Relaxed structures from a DFT study of Te on Sb's site in GaAlSb2 (P-4m2)

They can include metastable forms and reference structures, such as a clean host or a free molecule. Learned potentials proposed many of the starting structures, and made any amorphous part.

A periodic cell (Al12Ga12Sb23Te, charge +1), relaxed in r2SCAN+rVV10:
48
Lattice="-4.3383 -8.6766 -6.1288 4.3383 -8.6766 6.1288 -8.6766 4.3383 6.1288" pbc="T T T"
Al -6.548 -6.516 -3.017
Sb -2.195 -13.04 -1.521
Sb -6.492 -8.693 -1.513
Sb -2.185 -8.707 -1.506
Sb -6.493 -4.339 -1.511
Sb -2.182 -4.344 -1.508
Ga -4.34 -8.687 0.032
Ga 0.002 -8.683 0.002
Ga -8.667 -4.367 0.017
Ga -4.341 -4.357 0.031
Ga 0.004 -4.368 0.006
Te 0 -15.202 1.518
Sb -4.335 -10.859 1.538
Sb -8.672 -6.531 1.53
Sb -4.339 -6.523 1.545
Sb -0.006 -6.526 1.534
Sb -8.685 -2.186 1.518
Sb -4.356 -2.189 1.54
Sb 0.005 -10.84 1.558
Sb -0.012 -2.207 1.553
Al -6.514 -10.855 3.062
Al -2.176 -10.848 3.087
Al -10.836 -6.524 3.072
Al -6.513 -6.517 3.081
Al -2.169 -6.513 3.083
Al -10.808 -2.188 3.116
Al -6.525 -2.187 3.086
Al -2.191 -2.181 3.082
Sb -6.485 -13.015 4.605
Sb -6.483 -8.698 4.608
Sb -2.169 -8.68 4.615
Sb 2.138 -8.676 4.606
Sb -6.508 -4.355 4.617
Sb -2.175 -4.347 4.614
Sb -6.51 -0.014 4.609
Ga -8.672 -8.582 6.069
Ga -4.34 -4.351 6.139
Ga -0.017 -4.339 6.145
Ga -4.34 -0.005 6.125
Ga -8.679 4.215 6.065
Ga -4.327 -8.68 6.151
Ga -0.016 -8.701 6.154
Sb 0.005 -6.516 7.648
Sb -4.332 -2.175 7.642
Sb -4.322 -6.514 7.662
Al -6.483 -6.52 9.208
Al -2.16 -6.522 9.212
Al -6.497 -2.179 9.182

A periodic cell (Al12Ga12Sb23Te, charge -1), relaxed in r2SCAN+rVV10:
48
Lattice="-4.3383 -8.6766 -6.1288 4.3383 -8.6766 6.1288 -8.6766 4.3383 6.1288" pbc="T T T"
Te -4.414 -7.27 -4.127
Al -2.176 -10.866 -3.01
Al -2.122 -6.551 -2.989
Al -6.654 -6.531 -2.931
Sb -2.163 -4.3 -1.601
Sb -2.126 -8.7 -1.452
Sb -6.488 -4.283 -1.543
Sb -2.008 -12.994 -1.441
Sb -6.596 -8.708 -1.424
Ga -4.259 -12.964 -0.067
Ga -4.346 -8.658 0.016
Ga -8.677 -4.335 -0.011
Ga -4.294 -4.318 -0.03
Ga 0.014 -8.707 0.086
Ga 0.2 -13.41 0.292
Sb -0.001 -10.92 1.447
Sb -4.324 -10.832 1.519
Sb -8.707 -6.486 1.529
Sb -4.323 -6.46 1.501
Sb 0.018 -6.505 1.514
Sb -0.009 -2.265 1.545
Sb -4.37 -2.162 1.52
Sb -8.728 -2.133 1.47
Al -6.491 -10.757 3.037
Al -2.12 -10.792 3.024
Al 2.127 -10.797 3.004
Al -6.492 -6.451 3.023
Al -2.154 -6.469 3.052
Al 2.142 -6.428 3.116
Al -6.56 -2.144 3.054
Al -2.195 -2.134 3.067
Sb -6.518 -8.594 4.529
Sb -6.492 -12.955 4.554
Sb 2.125 -8.653 4.585
Sb -2.152 -8.644 4.585
Sb -6.537 -4.305 4.599
Sb -2.147 -4.305 4.594
Sb -6.51 0.035 4.579
Ga -4.363 -8.639 6.042
Ga -8.687 4.105 6
Ga -0.011 -8.668 6.149
Ga -4.339 -4.32 6.102
Ga -8.682 -0.045 6.103
Ga -4.409 -0.035 6.217
Sb -4.349 -6.492 7.619
Sb 0.001 -6.463 7.612
Sb -4.371 -2.211 7.7
Al -2.174 -6.468 9.159

A periodic cell (Al12Ga12Sb23Te, atomic moments summing to 0.4 μB), relaxed in r2SCAN+rVV10:
48
Lattice="-4.3383 -8.6766 -6.1288 4.3383 -8.6766 6.1288 -8.6766 4.3383 6.1288" pbc="T T T"
Al -6.535 -6.51 -3.015
Al -2.14 -6.517 -3.014
Sb -2.167 -13.033 -1.509
Sb -6.47 -8.693 -1.518
Sb -2.166 -8.705 -1.515
Sb -6.468 -4.339 -1.507
Sb -2.163 -4.339 -1.509
Ga -4.332 -13.018 0.026
Ga -4.317 -8.692 0.04
Ga -8.654 -4.365 0.007
Ga -4.315 -4.353 0.042
Te 0.003 -15.183 1.511
Sb -4.337 -10.862 1.548
Sb 0.012 -10.804 1.547
Sb -8.674 -6.534 1.511
Sb -4.345 -6.524 1.544
Sb -0.008 -6.523 1.529
Sb -8.697 -2.182 1.507
Sb -4.343 -2.184 1.539
Sb -0.001 -2.246 1.546
Al -6.527 -10.862 3.07
Al -2.163 -10.848 3.085
Al -10.832 -6.533 3.074
Al -6.523 -6.521 3.078
Al -2.17 -6.518 3.084
Al 2.171 -6.518 3.069
Al -6.527 -2.187 3.072
Al -2.174 -2.194 3.084
Sb -6.485 -13.028 4.605
Sb -6.494 -8.695 4.608
Sb -2.15 -8.684 4.621
Sb 2.184 -8.685 4.611
Sb -6.499 -4.353 4.606
Sb -2.158 -4.355 4.623
Sb -6.504 -0.017 4.6
Ga -4.325 -8.681 6.136
Ga -8.665 -8.561 6.122
Ga -4.33 -4.353 6.138
Ga -8.657 -4.325 6.139
Ga -8.66 -0.042 6.143
Ga -4.327 -0.012 6.115
Ga -8.653 4.202 6.129
Ga 0.021 -8.702 6.15
Sb -4.325 -6.522 7.648
Sb -4.346 -2.178 7.637
Sb 0.008 -6.52 7.651
Al -6.481 -6.513 9.207
Al -2.164 -6.52 9.206

A periodic cell (Al24Ga24Sb47Te, charge +1), relaxed in r2SCAN+rVV10:
96
Lattice="8.6766 0 -12.2576 4.3383 13.0149 -6.1288 8.6766 4.3383 12.2576" pbc="T T T"
Sb 10.849 8.67 -13.778
Sb 10.86 13.005 -13.778
Sb 15.171 13.005 -13.775
Ga 13.017 8.678 -12.254
Ga 13.015 13.013 -12.236
Te 8.674 2.166 -10.754
Sb 8.678 6.527 -10.71
Sb 13.022 6.51 -10.733
Sb 8.679 10.846 -10.736
Sb 13.014 10.84 -10.727
Sb 17.352 15.185 -10.734
Al 10.883 2.168 -9.157
Al 10.861 6.514 -9.189
Al 10.844 10.845 -9.191
Al 15.185 10.847 -9.19
Al 15.186 15.183 -9.187
Sb 15.188 8.677 -7.653
Sb 6.53 13.024 -7.663
Sb 10.849 13.013 -7.651
Sb 6.52 4.348 -7.649
Sb 10.834 4.347 -7.648
Sb 6.511 8.68 -7.649
Sb 10.847 8.678 -7.649
Sb 15.183 13.014 -7.648
Ga 8.677 4.338 -6.109
Ga 13.021 4.331 -6.134
Ga 8.68 8.67 -6.127
Ga 13.02 8.675 -6.132
Ga 8.687 13.003 -6.124
Ga 13.016 13.011 -6.124
Ga 17.352 13.01 -6.129
Sb 4.345 2.168 -4.612
Sb 8.674 2.169 -4.596
Sb 4.342 6.503 -4.607
Sb 8.677 6.509 -4.598
Sb 13.008 6.503 -4.613
Sb 4.334 10.82 -4.58
Sb 8.68 10.838 -4.603
Sb 13.017 10.84 -4.605
Sb 17.353 10.844 -4.605
Sb 13.004 15.18 -4.603
Sb 17.344 15.175 -4.603
Al 6.504 2.168 -3.058
Al 6.507 6.508 -3.061
Al 10.848 6.506 -3.06
Al 15.185 6.505 -3.088
Al 6.519 10.838 -3.059
Al 10.85 10.845 -3.062
Al 15.186 10.85 -3.066
Al 15.174 15.184 -3.062
Al 19.505 15.176 -3.059
Sb 2.192 4.33 -1.532
Sb 6.512 4.339 -1.524
Sb 10.84 4.338 -1.52
Sb 15.159 4.347 -1.531
Sb 6.508 8.673 -1.518
Sb 10.841 8.676 -1.523
Sb 15.159 8.665 -1.532
Sb 10.845 13.014 -1.524
Sb 15.183 13.014 -1.523
Ga 17.352 8.787 -0.073
Ga 4.352 4.347 0.005
Ga 8.675 4.335 0.008
Ga 13.001 4.326 0.008
Ga 8.677 8.672 0.006
Ga 13 8.686 0.007
Ga 8.681 13.017 0
Ga 13.014 13.015 -0.002
Ga 17.353 13.021 -0.009
Sb 4.328 2.167 1.51
Sb 8.686 6.504 1.527
Sb 13.025 6.507 1.512
Sb 8.671 10.846 1.519
Sb 13.01 10.851 1.526
Sb 13.015 15.181 1.522
Al 6.497 2.168 3.068
Al 6.516 6.508 3.067
Al 10.855 6.508 3.068
Al 15.146 6.508 3.103
Al 10.839 10.849 3.062
Al 15.171 10.853 3.068
Al 10.848 15.178 3.062
Al 15.183 15.18 3.059
Sb 6.511 4.337 4.603
Sb 10.85 4.339 4.605
Sb 10.848 8.679 4.601
Sb 10.843 13.015 4.606
Ga 8.68 4.332 6.125
Ga 13.015 4.339 6.125
Ga 8.681 8.68 6.124
Ga 13.013 8.673 6.124
Ga 13.014 13.005 6.12
Ga 13.014 17.235 6.056
Sb 8.678 6.507 7.639
Al 10.843 6.508 9.172
Al 10.845 10.849 9.187

A periodic cell (Al12Ga12Sb23Te, charge +1), relaxed in HSE06:
48
Lattice="-4.3383 -8.6766 -6.1288 4.3383 -8.6766 6.1288 -8.6766 4.3383 6.1288" pbc="T T T"
Al -6.546 -6.516 -3.016
Sb -2.198 -13.042 -1.528
Sb -6.496 -8.695 -1.519
Sb -2.183 -8.705 -1.512
Sb -6.491 -4.338 -1.517
Sb -2.185 -4.346 -1.515
Ga -4.342 -8.684 0.03
Ga 0.002 -8.685 0.007
Ga -8.669 -4.365 0.015
Ga -4.341 -4.359 0.036
Ga 0.002 -4.365 0.004
Te -0.001 -15.199 1.522
Sb -4.336 -10.857 1.542
Sb -8.673 -6.528 1.534
Sb -0.006 -6.524 1.538
Sb -8.682 -2.188 1.526
Sb -4.357 -2.186 1.544
Sb 0.007 -10.842 1.566
Sb -4.337 -6.525 1.554
Sb -0.009 -2.21 1.562
Al -6.512 -10.855 3.063
Al -2.176 -10.848 3.084
Al -10.834 -6.524 3.073
Al -6.513 -6.517 3.078
Al -2.167 -6.513 3.084
Al -10.808 -2.188 3.113
Al -6.523 -2.187 3.087
Al -2.191 -2.181 3.08
Sb -6.488 -13.017 4.599
Sb -6.481 -8.697 4.603
Sb -2.172 -8.682 4.608
Sb 2.139 -8.675 4.6
Sb -6.511 -4.357 4.61
Sb -2.173 -4.346 4.608
Sb -6.508 -0.013 4.603
Ga -8.674 -8.58 6.068
Ga -4.342 -4.348 6.137
Ga -0.018 -4.341 6.149
Ga -4.341 -0.007 6.129
Ga -8.68 4.213 6.069
Ga -4.328 -8.681 6.155
Ga -0.018 -8.699 6.152
Sb -4.323 -6.512 7.665
Sb 0.008 -6.518 7.657
Sb -4.329 -2.178 7.651
Al -6.481 -6.52 9.209
Al -2.161 -6.523 9.209
Al -6.498 -2.179 9.18

A periodic cell (Al12Ga12Sb23Te, net moment 1 μB), relaxed in HSE06:
48
Lattice="-4.3383 -8.6766 -6.1288 4.3383 -8.6766 6.1288 -8.6766 4.3383 6.1288" pbc="T T T"
Al -6.533 -6.509 -3.014
Al -2.14 -6.518 -3.017
Sb -2.17 -13.035 -1.516
Sb -6.474 -8.695 -1.524
Sb -2.165 -8.704 -1.521
Sb -6.466 -4.338 -1.512
Sb -2.166 -4.341 -1.516
Ga -4.333 -13.02 0.03
Ga -4.319 -8.69 0.037
Ga -8.656 -4.363 0.005
Ga -4.315 -4.355 0.046
Te 0.002 -15.18 1.514
Sb -8.675 -6.531 1.514
Sb -0.009 -6.52 1.533
Sb -8.694 -2.184 1.515
Sb -4.344 -2.181 1.543
Sb -4.338 -10.859 1.551
Sb 0.015 -10.806 1.555
Sb -4.342 -6.527 1.552
Sb 0.002 -2.248 1.554
Al -6.525 -10.862 3.071
Al -2.164 -10.848 3.082
Al -10.83 -6.533 3.075
Al -6.523 -6.522 3.075
Al -2.168 -6.518 3.085
Al 2.171 -6.519 3.066
Al -6.525 -2.186 3.073
Al -2.174 -2.194 3.081
Sb -6.489 -13.03 4.599
Sb -6.493 -8.694 4.602
Sb -2.154 -8.686 4.614
Sb 2.186 -8.684 4.605
Sb -6.503 -4.355 4.599
Sb -2.157 -4.354 4.617
Sb -6.503 -0.016 4.594
Ga -4.325 -8.683 6.14
Ga 0.02 -8.7 6.148
Ga -8.667 -8.559 6.121
Ga -4.332 -4.35 6.136
Ga -8.657 -4.327 6.143
Ga -8.662 -0.04 6.141
Ga -4.327 -0.014 6.119
Ga -8.653 4.2 6.133
Sb -4.343 -2.18 7.646
Sb -4.326 -6.519 7.651
Sb 0.011 -6.522 7.659
Al -6.479 -6.512 9.208
Al -2.164 -6.52 9.204

A periodic cell (Al12Ga12Sb23Te, charge -1), relaxed in HSE06:
48
Lattice="-4.3383 -8.6766 -6.1288 4.3383 -8.6766 6.1288 -8.6766 4.3383 6.1288" pbc="T T T"
Te -4.408 -7.291 -4.095
Al -2.183 -10.868 -3.019
Al -2.116 -6.557 -2.987
Al -6.653 -6.533 -2.938
Sb -2.16 -4.302 -1.602
Sb -2.144 -8.709 -1.467
Sb -6.503 -4.285 -1.546
Sb -2.004 -12.978 -1.446
Sb -6.573 -8.7 -1.44
Ga -4.259 -12.963 -0.075
Ga -4.343 -8.665 0.025
Ga -0.011 -4.377 -0.014
Ga -8.686 -4.339 -0.005
Ga -4.301 -4.311 -0.038
Ga 0.001 -8.704 0.073
Ga 0.196 -13.422 0.289
Sb -0.003 -10.914 1.433
Sb -4.317 -10.845 1.53
Sb -8.702 -6.492 1.54
Sb -4.318 -6.453 1.494
Sb 0.027 -6.51 1.52
Sb -4.364 -2.166 1.526
Sb -0.014 -2.235 1.539
Sb -8.723 -2.128 1.469
Al -6.492 -10.751 3.037
Al -2.11 -10.793 3.023
Al 2.12 -10.802 3.001
Al -6.481 -6.452 3.019
Al -2.153 -6.479 3.049
Al 2.146 -6.424 3.128
Al -6.557 -2.149 3.054
Al -2.189 -2.137 3.07
Sb -6.492 -12.952 4.548
Sb -6.526 -8.587 4.52
Sb 2.128 -8.659 4.583
Sb -2.152 -8.65 4.59
Sb -6.537 -4.311 4.598
Sb -2.159 -4.316 4.592
Sb -6.514 0.026 4.586
Ga -4.373 -8.632 6.038
Ga -8.687 4.13 6.007
Ga -4.345 -4.32 6.11
Ga -0.007 -8.667 6.151
Ga -4.392 -0.028 6.205
Sb -4.348 -6.495 7.632
Sb -0.005 -6.456 7.614
Sb -4.377 -2.198 7.702
Al -2.172 -6.474 9.169

A periodic cell (Al12Ga12Sb23Te, charge +1), relaxed in DD-RSH-CAM:
48
Lattice="-4.3383 -8.6766 -6.1288 4.3383 -8.6766 6.1288 -8.6766 4.3383 6.1288" pbc="T T T"
Al -6.546 -6.516 -3.016
Sb -2.197 -13.042 -1.537
Sb -6.495 -8.695 -1.528
Sb -2.183 -8.705 -1.521
Sb -6.491 -4.338 -1.525
Sb -2.185 -4.346 -1.524
Ga -4.341 -8.685 0.03
Ga 0.002 -8.685 0.006
Ga -8.669 -4.365 0.015
Ga -4.341 -4.359 0.036
Ga 0.002 -4.365 0.004
Te -0.001 -15.199 1.53
Sb -8.673 -6.528 1.543
Sb -0.007 -6.524 1.547
Sb -8.682 -2.188 1.535
Sb -4.336 -10.857 1.551
Sb 0.007 -10.842 1.575
Sb -4.337 -6.525 1.562
Sb -4.357 -2.186 1.553
Sb -0.009 -2.21 1.57
Al -6.512 -10.855 3.063
Al -2.176 -10.848 3.084
Al -10.834 -6.524 3.073
Al -6.513 -6.517 3.078
Al -2.167 -6.513 3.084
Al -10.808 -2.188 3.114
Al -6.523 -2.187 3.087
Al -2.191 -2.181 3.08
Sb -6.488 -13.017 4.59
Sb -6.481 -8.697 4.594
Sb -2.172 -8.682 4.6
Sb 2.139 -8.675 4.591
Sb -6.511 -4.357 4.601
Sb -2.173 -4.346 4.6
Sb -6.508 -0.013 4.594
Ga -8.674 -8.58 6.068
Ga -4.342 -4.349 6.137
Ga -0.018 -4.341 6.149
Ga -4.341 -0.007 6.129
Ga -8.68 4.213 6.069
Ga -4.328 -8.681 6.155
Ga -0.017 -8.699 6.152
Sb -4.323 -6.512 7.674
Sb 0.007 -6.518 7.665
Sb -4.33 -2.177 7.659
Al -6.481 -6.52 9.209
Al -2.161 -6.523 9.209
Al -6.498 -2.179 9.18

A periodic cell (Al12Ga12Sb23Te, net moment 1 μB), relaxed in DD-RSH-CAM:
48
Lattice="-4.3383 -8.6766 -6.1288 4.3383 -8.6766 6.1288 -8.6766 4.3383 6.1288" pbc="T T T"
Al -6.533 -6.509 -3.014
Al -2.14 -6.518 -3.017
Sb -2.169 -13.035 -1.524
Sb -6.473 -8.695 -1.533
Sb -2.164 -8.704 -1.529
Sb -6.466 -4.338 -1.521
Sb -2.166 -4.341 -1.525
Ga -4.332 -13.02 0.03
Ga -4.319 -8.69 0.038
Ga -8.656 -4.363 0.005
Ga -4.315 -4.355 0.046
Te 0.002 -15.181 1.523
Sb -8.675 -6.531 1.523
Sb -0.009 -6.52 1.542
Sb -8.694 -2.184 1.524
Sb -4.338 -10.86 1.56
Sb 0.015 -10.806 1.564
Sb -4.342 -6.526 1.561
Sb -4.344 -2.182 1.552
Sb 0.001 -2.248 1.562
Al -6.525 -10.862 3.071
Al -2.164 -10.848 3.082
Al -10.83 -6.533 3.075
Al -6.523 -6.522 3.075
Al -2.168 -6.518 3.085
Al 2.17 -6.519 3.066
Al -6.525 -2.186 3.073
Al -2.174 -2.194 3.081
Sb -6.488 -13.03 4.59
Sb -6.493 -8.694 4.593
Sb -2.153 -8.686 4.605
Sb 2.186 -8.684 4.596
Sb -6.502 -4.355 4.59
Sb -2.157 -4.354 4.609
Sb -6.503 -0.016 4.586
Ga -4.325 -8.683 6.14
Ga 0.02 -8.7 6.148
Ga -8.666 -8.559 6.121
Ga -4.332 -4.35 6.136
Ga -8.657 -4.327 6.143
Ga -8.661 -0.04 6.141
Ga -4.327 -0.014 6.119
Ga -8.653 4.2 6.133
Sb -4.326 -6.519 7.66
Sb 0.011 -6.522 7.668
Sb -4.344 -2.18 7.654
Al -6.479 -6.512 9.208
Al -2.164 -6.52 9.204

A periodic cell (Al12Ga12Sb23Te, charge -1), relaxed in DD-RSH-CAM:
48
Lattice="-4.3383 -8.6766 -6.1288 4.3383 -8.6766 6.1288 -8.6766 4.3383 6.1288" pbc="T T T"
Te -4.412 -7.282 -4.096
Al -2.182 -10.872 -3.013
Al -2.118 -6.553 -2.992
Al -6.654 -6.527 -2.938
Sb -6.5 -4.281 -1.551
Sb -2.158 -4.299 -1.614
Sb -2.148 -8.707 -1.474
Sb -1.985 -12.979 -1.439
Sb -6.573 -8.699 -1.447
Ga -4.254 -12.961 -0.076
Ga -4.345 -8.665 0.026
Ga -0.011 -4.374 -0.016
Ga -8.685 -4.34 -0.006
Ga -4.296 -4.313 -0.038
Ga -0.001 -8.713 0.072
Ga 0.206 -13.441 0.295
Sb -0.007 -10.934 1.433
Sb -4.319 -10.844 1.537
Sb -8.705 -6.492 1.546
Sb -4.32 -6.454 1.504
Sb 0.029 -6.513 1.522
Sb -4.367 -2.169 1.533
Sb -8.724 -2.126 1.472
Sb -0.013 -2.231 1.55
Al -2.111 -10.792 3.022
Al 2.117 -10.801 2.998
Al -6.494 -10.748 3.037
Al -6.486 -6.452 3.019
Al -2.151 -6.479 3.048
Al 2.146 -6.42 3.131
Al -6.56 -2.147 3.055
Al -2.191 -2.136 3.07
Sb -6.49 -12.947 4.54
Sb -6.537 -8.587 4.519
Sb 2.126 -8.657 4.576
Sb -2.152 -8.649 4.583
Sb -6.538 -4.31 4.593
Sb -2.156 -4.316 4.586
Sb -6.511 0.029 4.58
Ga -4.375 -8.632 6.037
Ga -8.685 4.134 6.005
Ga -4.343 -4.322 6.109
Ga -0.008 -8.669 6.153
Ga -4.391 -0.03 6.208
Sb -4.348 -6.497 7.638
Sb -0.006 -6.454 7.616
Sb -4.378 -2.203 7.71
Al -2.171 -6.471 9.169
